Computed values

## V_O with added N near the a-SiO2/a-InGaZnO4 interface, at a depth of 3.1 Å in amorphous InGaZnO4 from interface 2
r2SCAN meta-GGA results
remark: one site in one model; a lower structure may be missing; not checked against measurements
E_bind of N (isolated-atom reference, positive = stable against loss of the atom), same charge +2 with and without the atom: 2.17 eV